Simulation summary

1. fcc Pt(100) on top of marcasite-type NiSb2(110), coincidence cell 4: r²SCAN+rVV10 work of separation 3.64 J m⁻², shortest nearest-neighbour distance across the interface 2.58 Å, contact potential difference Φ(Pt) − Φ(NiSb2) 1.03 eV
2. tetragonal Si3Ge(112) [diamond structure (110)]/half-Heusler YPtSb(110) heterointerface, coincidence cell 2: r²SCAN+rVV10 with HSE06 band edges VBO (Si3Ge relative to YPtSb) -0.223 eV, CBO (Si3Ge relative to YPtSb) -0.0408 eV
3. monolayer CdI2 stacked on monolayer PtTe2: r²SCAN+rVV10 with HSE06 band edges (remark: this method failed a lab check: barrier for holes) VBO (PtTe2 relative to CdI2) 2.16 eV
4. cubic MgAu(110) on top of rhombohedral IrF3(10-11): r²SCAN+rVV10 shortest nearest-neighbour distance across the interface 1.84 Å, interface dipole potential step ΔV -2.69 eV
5. antifluorite K2S(111) on top of cubic CdTe(110): r²SCAN+rVV10 work of separation 0.166 J m⁻², shortest nearest-neighbour distance across the interface 3.40 Å, interface dipole potential step ΔV -0.818 eV
6. monolayer MoTeS stacked on monolayer BiOBr: r²SCAN+rVV10 with HSE06 band edges CBO (MoTeS relative to BiOBr) 0.0905 eV
7. tetragonal MoO2(100) on top of hexagonal BaAg5(11-21): r²SCAN+rVV10 work of separation 1.15 J m⁻², shortest nearest-neighbour distance across the interface 2.37 Å, contact potential difference Φ(MoO2) − Φ(BaAg5) 2.97 eV
8. P21/m ZrSe3(001) on R-3c GaF3(01-12): r²SCAN+rVV10 work of separation 0.207 J m⁻², shortest nearest-neighbour distance across the interface 2.88 Å, interface dipole potential step ΔV -0.448 eV